DFT results

DFT (PBE) predicts that Cd2TeSe in C2/m has a heat of formation of -0.37 eV per atom.
PET-OMAD-S (machine-learned potential) predicts that TaPbS2 in P6_3/mmc has a heat of formation of -0.95 eV per atom.
PET-OMat-S (machine-learned potential) gives α-zirconium monosilicide a heat of formation of -0.94 eV per atom. Measurements on ZrSi (Pnma) find a formation enthalpy of -37 kcal/mol (FeB type, 298 K).
PET-MAD-S 1.6 (machine-learned potential) predicts that Cd4AsPCl2 in Pm (2/2 superlattice) has a heat of formation of -0.52 eV per atom.
DFT (PBEsol) predicts that La4BiSbO4 in P4/nmm (2/2 superlattice) has a heat of formation of -2.76 eV per atom.
DFT (PBEsol) predicts that CdAlGaS4 in P2 (2/2 superlattice) (remark: doubtful: it includes the strain energy of another functional's geometry) has a heat of formation of -0.86 eV per atom.
DFT (PBE) gives Hf2NbWO8 in P1 (2/2 superlattice) a heat of formation of -2.76 eV per atom.
rSCAN predicts that HfZrGeSiO8 in I-4 (1/1 superlattice) (remark: doubtful: it includes the strain energy of another functional's geometry) has a heat of formation of -3.16 eV per atom.